Computed values

With transition-state theory with Eckart tunneling on PBE0-D3(BJ)//ωB97X-D3(BJ), we obtain for the gas-phase oxidative addition of CH4 to Rh(Me-amd)(CO)2 to give RhH(Me-amd)(CH3)(CO)2 (Me-amd: N,N'-dimethylacetamidinate) (remark: the same calculation in ωB97M-V missed its lab check on rates; may be far slower at low pressure) a log10 of the rate constant in cm³ molecule⁻¹ s⁻¹ (100 °C, high-pressure limit) of -35.2, a log10 of the rate constant in cm³ molecule⁻¹ s⁻¹ (200 °C, high-pressure limit) of -30.4, a log10 of the rate constant in cm³ molecule⁻¹ s⁻¹ (300 °C, high-pressure limit) of -27.3 and a log10 of the rate constant in cm³ molecule⁻¹ s⁻¹ (400 °C, high-pressure limit) of -25.0.
With r²SCAN ΔSCF on r²SCAN+rVV10 geometries, we obtain for an F atom (bonded to Hf of the surface) of reacted SiF4 (split into F3Si (on Hf and O) and F (on Hf)) on fluorinated m-HfO2(001) with 7.6 bridging F/nm² (surface coverage 0.95 nm⁻²) (remark: not checked against measurements; one of several forms of this termination; the surface is metastable, as it has a lower form; other products may be lower) a core-level F 1s binding-energy shift (relative to F bonded to Si in gaseous SiF4) of -4.68 eV, an initial-state part of the F 1s shift (relative to F bonded to Si in gaseous SiF4) of -2.00 eV and a final-state (screening) part of the F 1s shift (relative to F bonded to Si in gaseous SiF4) of -2.68 eV.
Calculations on Ru(10-11) with one Ru atom 4.4 Å below the surface replaced by As with rev-vdW-DF2 (remark: this method missed its lab check on pure metals) yield a substitution energy (As taken from gaseous AsH3 minus 3/2 H2, Ru returned to solid Ru) of 0.00 eV.
With HSE06 ΔSCF on r²SCAN geometries, we obtain for the O atom (of those within 4 Å) whose 1s level changes most at an O vacancy (charge +2) in a-Ga-Zn-O (cation ratio Ga:Zn = 1:5) (remark: not checked against measurements; a learned potential made the glass; without the cell's charged background, about 0.2 eV higher per unit of positive charge; some sites include a lasting rearrangement of the glass) a core-level O 1s binding-energy shift (relative to its element's mean in the defect-free film, mean over 29 sites) of 0.43 eV, a core-level O 1s binding-energy shift (relative to its element's mean in the defect-free film, lowest of 29 sites) of -0.92 eV, a core-level O 1s binding-energy shift (relative to its element's mean in the defect-free film, highest of 29 sites) of 1.34 eV, a core-level O 1s binding-energy shift (relative to its element's mean in the defect-free film, mean over the 5 sites where it's bonded to 1 Ga and 2 Zn) of 0.54 eV, a core-level O 1s binding-energy shift (relative to its element's mean in the defect-free film, mean over the 12 sites where it's bonded to 1 Ga and 3 Zn) of 0.53 eV and a core-level O 1s binding-energy shift (relative to its element's mean in the defect-free film, mean over the 3 sites where it's bonded to 3 Zn) of -0.63 eV.
With ωB97X-D3(BJ), we obtain for the transition state of the gas-phase ligand exchange Si(CH3)3(N(CH3)2) + SiCl(CH3)3 → SiCl(CH3)2(N(CH3)2) + Si(CH3)4 (singlet path, step 1 of 2) a Si-C distance (bond that the reaction breaks) of 1.93 Å, a Si-C Mayer bond order (bond that the reaction breaks) of 0.94, a Si-Cl distance (bond that the reaction breaks) of 2.64 Å, a Si-Cl Mayer bond order (bond that the reaction breaks) of 0.46, a Si-Cl distance (bond that the reaction forms) of 3.78 Å and a Si-Cl Mayer bond order (bond that the reaction forms) of 0.05.
With r²SCAN+rVV10, we obtain for a shorted capacitor of wurtzite AlN (0001) between Pt(111) electrodes (8 cation planes thick, fcc Pt strained to fit the film, abrupt single-domain model, with 1 N removed and 1 O added for each outermost cation at its top interface, at the bottom electrode) (remark: this method missed its lab check; an electrode reconstructed; includes any change in the interface's bonding) a change in the electron barrier on polarization switching (pointing away from the electrode minus toward it) of -0.09 eV and an effective screening length of -0.003 Å.
With HISS, we obtain for a Si-centred dangling bond with O₂Si back-bonds near the interface of SiO2 grown on Si(110) (1.4 Å into the amorphous SiO2 from interface 1, total charge 0, reaction: Si-H + NH3 → Si-NH2 + H2) (remark: one path at one site in one model; an end point may not be fully relaxed; more than one step, with one saddle converged; not checked against measurements) a reverse barrier of 2.18 eV.
Calculations on ligand stripping of Al(N(CH3)2)2* to the mono-ligated Al(N(CH3)2)* with N(CH3)2* left adsorbed on Al-terminated Ni2Al3(10-11) with harmonic transition-state theory on r²SCAN+rVV10//rev-vdW-DF2 (remark: the same calculation in rev-vdW-DF2 missed its lab check on barriers) yield a log10 of the forward rate constant in s⁻¹ (200 °C) of 5.1, a log10 of the forward rate constant in s⁻¹ (300 °C) of 6.7, a log10 of the forward rate constant in s⁻¹ (400 °C) of 7.8 and a log10 of the backward rate constant in s⁻¹ (300 °C, per site at unit coverages) of 5.4.
Calculations on the band of the Si-O stretch of OH bonded to Hf and Si (one mode per cell) at the reacting site before the step O-HfCl3* + H → O-HfCl2* + HCl (earlier: HfCl4 binds at O-H and loses Cl as HCl) on SiO2(101) (α-cristobalite, 4.9 single silanols/nm²) (lateral cell size 1.6 nm²) with GGA-PBEsol (remark: such values missed their lab check in r2SCAN+rVV10; less sure, as it couples to atoms that were held) yield a harmonic wavenumber of 807 cm-1.
With PBEsol ΔSCF on r²SCAN+rVV10 geometries, we obtain for an N atom (in H3N2; bonded to H and N, and to 2 Ag of the surface) of the adsorbed product of the step N2H4 → NHNH2* + H* (N2H4 dissociates at a bond to H) on bare Ag(111) surface (surface coverage 0.87 nm⁻²) (remark: the product may have lower forms) a core-level N 1s binding energy (from the Fermi level, calibrated to one measured line) of 398.10 eV.
With RPBE, we obtain for an isolated W adatom on the clean, Ti-terminated TiN(111) surface (remark: the same calculation in r2SCAN+rVV10 missed its lab check on barriers; the program warned about an electronic state; the slab's magnetism may be an artefact) a hopping diffusion barrier in the easiest direction of 0.223 eV.
With LAK on r²SCAN geometries, we obtain for an O atom (bonded to 1 In and 2 Ga; 2.94 Å from the defect) at an O vacancy holding one H (charge +1; as H on metal; the missing O was bonded to 2 In and 1 Zn; nearest metals In at 2.0 Å, Zn at 2.1 Å, In at 2.1 Å, Zn at 2.9 Å and Ga at 3.6 Å) in non-crystalline In–Ga–Zn oxide with [In]:[Ga]:[Zn] = 2:1:2 (remark: such values missed their lab check; a learned potential made the glass) a quadrupole coupling C_Q of ¹⁷O of 4.56 MHz.
Calculations on the third transition state in the aqueous oxidation of the Si-H bond of Si(SiH3)(SnH3)(OH)-H (a cluster model of SiGeSn) by peracetic acid (3 further explicit waters, etchant at 1 mol/L, multistep oxidation; at this point: H-O forms, Si-H breaks, O-O breaks and 3 H transfers) with ωB97M-V/SMD//B3LYP-D4 yield a Si-H Wiberg bond order (bond to the leaving group) of 0.58, an intrinsic atomic orbital charge on the central Si of 0.74 e and an intrinsic atomic orbital charge on the leaving H of -0.15 e.
Calculations on an ordered monolayer of the carboxylic acid C9H18O2 (R-COOH → RCOO* + ½ H2, R = octyl) on bare tetragonal W2N(001), of the β-Mo2N type (3.64 molecules per nm², 2 per cell) with BEEF-vdW on rev-vdW-DF2 geometries (remark: this kind of calculation missed its lab check; such changes were mostly too negative) yield a change in work function on coating of -1.27 eV.
Calculations on a Ga atom (neighbours O at 1.80, 1.87 and 1.88 Å; H at 1.61 Å; nearest metal Zn at 2.88 Å; 1.61 Å from the defect) at interstitial H (charge -1; as H on metal; nearest metals Ga at 1.6 Å, In at 2.1 Å, In at 2.9 Å, Zn at 3.4 Å and Ga at 3.7 Å) in non-crystalline In–Ga–Zn oxide with [In]:[Ga]:[Zn] = 2:1:3 with HSE06 on r²SCAN geometries (remark: such values missed their lab check; a learned potential made the glass; usually not the lowest form at this charge; includes a lasting rearrangement of the glass) yield a quadrupole coupling C_Q of ⁷¹Ga of -9.9 MHz and a field-gradient asymmetry η of 0.62.
Calculations on SiH2I2 on the Si-terminated IrSi(011) surface (axes b < a < c) with a precoverage of 8.3 I per nm² (simulation cell of 1.57 nm² in the surface plane) with rev-vdW-DF2 yield a I-Si bond length within the adsorbate of 2.46 Å and a Si-H bond length within the adsorbate of 1.49 Å.
Calculations on the point defect Ni_i in ζ-Nb2O5 with r²SCAN (remark: a lower state may be missing) yield a local moment on the Ni atom (charge +2, in its PAW sphere) of 1.58 μB and a local moment on the Ni atom (charge +1, in its PAW sphere) of 1.15 μB.
Calculations on a thermal MoBr4/SiCl4/H2 ALD process for MoSi2 on the Si-terminated (10-11) face of hexagonal MoSi2 (doses: 10 Pa for 2 s then 100 Pa for 10 s then 100 Pa for 10 s, with 5 s purges) with a mean-field microkinetic model on r²SCAN+rVV10//rev-vdW-DF2 (worse than guessing on published processes) (remark: this model missed its lab check; growth from the precursor alone may be false; some by-products' volatility is assumed; saturation is unsure, as dense layers rebuild the surface; self-limited growth, off the film's composition; the outcome rests on a by-product's vapour pressure, which is very unsure) yield a net Mo growth per cycle (400 °C) of 1.3 atoms/nm² and a net Si growth per cycle (400 °C) of 0.084 atoms/nm².
With r²SCAN+rVV10, we obtain for the reconstructed C54 TiSi2(001) slab with 7.7 O per nm² adsorbed (lateral cell area of 1.57 nm²) (remark: a rebuilt layer, which a real surface needn't reach) a mean Bader charge (added O bonded to 1 Si and 1 Ti) of -1.46 e, a mean O-Ti bond length (added O bonded to 1 Si and 1 Ti) of 1.932 Å and a mean O-Si bond length (added O bonded to 1 Si and 1 Ti) of 1.613 Å.
With RPBE, we obtain for O on an interstitial site of the Al-terminated θ-CuAl2(001) / Ta-terminated WC-type TaN(0001) coincidence interface (interfacial solute density of one atom per 1.08 nm², 3:15 surface cells in coincidence at 15°, TaN side strained by 0.1% and -3.7%) (remark: the same calculation in r2SCAN missed its lab check; an idealized interface, with no sites tried inside the TaN; the conductor would break within itself first; the fracture surfaces are metastable) a Rice-Wang change in the work of separation per solute atom (negative if embrittling) (solute on the CuAl2 fracture surface) of -0.16 eV.
With RPBE on r²SCAN geometries, we obtain for Ga diffusion by exchange with a vacancy in NbN (space group P-6m2, no. 187) (substitutional on the N site, paired with V_N) (remark: not checked against measurements; activation energies built on it missed their lab check) a migration barrier (within the (001) plane) of 3.04 eV, a upper bound on the migration barrier (in all three dimensions) of 5.10 eV and a top of the highest hop in which the guest moves (above the lowest guest-vacancy pair) of 1.62 eV.
With r²SCAN-D4//ωB97X-D3(BJ), we obtain for the reactant complex of the gas-phase protolysis SiH(N(CH3)2)3 + HCl → SiCl(N(CH3)2)3 + H2 (calculated as a singlet) (remark: not checked against measurements) an enthalpy at 298 K relative to the separated reactants of -45.9 kJ/mol.
With HSE, we obtain for the Mg_Ga-Mg_Ga complex in beta-Ga2O3 (space group C2/m, no. 12) (charge 0, spin 1, on the Ga site with 4 O at a mean 1.84 Å and the Ga site with 6 O at a mean 2.00 Å, about C1 symmetry, nucleus: Ga with 4 O at 1.82 to 1.88 Å, 1.88 Å from the atom with the most spin) a quadrupole coupling eQVzz/h of ⁶⁹Ga of 27.1 MHz, a field-gradient asymmetry η of 0.61, a net spin on the atom (in its Voronoi cell) of -0.006 electrons, a net s spin on the atom (in its PAW sphere) of -0.005 electrons, a net p spin on the atom (in its PAW sphere) of -0.010 electrons and a net d spin on the atom (in its PAW sphere) of 0.005 electrons.
Calculations on the C_Al-Mg_Al complex in sapphire (Al2O3) (most favourable atomic arrangement for each defect charge) with HSE (remark: the supercell may bias an open shell's anisotropy; not checked against measurements) yield a change in formation energy at a hydrostatic volume change of -1.5% (charge +1, Fermi level at the valence band top) of 161 meV, a change in formation energy at a hydrostatic volume change of +1.5% (charge +1, Fermi level at the valence band top) of -171 meV, a change in formation energy at -2% biaxial strain in the (001) plane (charge +1, Fermi level at the valence band top) of 112 meV, a change in formation energy at +2% biaxial strain in the (001) plane (charge +1, Fermi level at the valence band top) of -17 meV, a change in formation energy at -1% strain under uniaxial stress along [100] in the most favourable orientation (charge +1, Fermi level at the valence band top) of 5 meV and a change in formation energy at +1% strain under uniaxial stress along [100] in the most favourable orientation (charge +1, Fermi level at the valence band top) of -17 meV.
With r²SCAN+rVV10, we obtain for one CO2 molecule in amorphous GeS2 network (diffusion bottleneck in a single cell, its center 2.53 Å from the closest atom of the guest-free glass, closest contact d(O–S) = 2.82 Å) (remark: not checked against measurements; a learned potential made the glass) a barrier to permeation (highest point of the easiest path through the glass, relative to the free gas) of 0.27 eV, a barrier to diffusion (highest point of the easiest path through the glass, relative to the lowest site) of 0.72 eV and a zero-point correction to the barrier to permeation of 0.03 eV.
With HSE06-D3(BJ)//r²SCAN+rVV10, we obtain for the reaction GeCl4(g) → GeCl3* + Cl* (dissociative adsorption) at the two atoms of the upper terrace's last dimer (bare Si and bare Si) on Si(001)-(2×1) with SB steps having rebonded edges and H passivation away from the reaction site (4.73 nm² slab cell) (remark: r2SCAN+rVV10 missed its lab check on barriers) an activation barrier (from the adsorbed state) of 0.17 eV, a transition-state energy (relative to the separated reactants) of -0.35 eV, a reverse barrier of 3.03 eV and an overall barrier (largest rise from any state to a later one) of 0.17 eV.
With r²SCAN on r²SCAN+rVV10 geometries, we obtain for the reaction W-O + H2S → W-SH + H-O of one molecule with one W-O bond in amorphous WO3 network (one scissile bond of 1.94 Å selected for a low-lying transition state, with 5 O around the target W and 2 W around the leaving O, whose other bond is at 105° to it) (remark: not checked against measurements; a learned potential made the glass; other bonds change too; its cells are open ones, with large voids; the search is unsure in glasses with a metal; counted from a lower form of the glass) an energy of the molecule beside the bond before it reacts (relative to the free gas and the empty glass) of -0.66 eV.
With r²SCAN on HSE06 geometries, we obtain for the point defect Co_Ti in antiferrodistortive SrTiO3 (charge -2, spin 3/2, about Ci symmetry, nucleus: Co with 6 O at 2.05 Å, part of the defect and with the most spin) (remark: not checked against measurements; some of the distortion may be the host's own) a quadrupole coupling eQVzz/h of ⁵⁹Co of 106 MHz.
Calculations on the point defect P_Ge in α-quartz GeO2 (space group P3_121, no. 152) (charge +1, C2 symmetry, local vibrational mode: the 9th highest of 9, in a phonon gap) with r²SCAN (remark: its lab check passed, but had no case like this) yield a harmonic wavenumber of 370 cm-1.
With rev-vdW-DF2//r²SCAN+rVV10, we obtain for ZrCl4 on Ge(100)(2×1) with a single SH and a single H on each dimer, the SH groups aligned on one side of the row (undissociated, 0.78 molecules/nm²) (remark: not checked against measurements) an adsorption energy (negative if bound) of -0.79 eV.
With rev-vdW-DF2, we obtain for solid C6H18Cl2NSbSi2 (SMILES C[Si](C)(C)[N]([Sb]([Cl])[Cl])[Si](C)(C)C) (molecular solid, space group P32, 9 formula units in the primitive cell) (remark: this method missed its lab check on differences between like compounds; this functional's sublimation energies depend on the pseudopotentials) a static sublimation energy (no vibrations) of 106.7 kJ/mol, a sublimation enthalpy at 298 K (estimated as the static energy minus 2RT) of 101.7 kJ/mol, an energy to separate the crystal into unrelaxed molecules of 111.5 kJ/mol and an energy change of a free molecule on relaxing from its shape in the crystal of -4.8 kJ/mol.
With rev-vdW-DF2, we obtain for SiH4 on the Si-terminated PtSi(011) surface (axes b < a < c) with a precoverage of 5.1 F per nm² (simulation cell of 1.58 nm² in the surface plane) (remark: it may split as it lands) a net Bader charge on the adsorbate of 0.12 e, a work function change on adsorption of -0.34 eV and a highest harmonic wavenumber of the adsorbate of 2217 cm-1.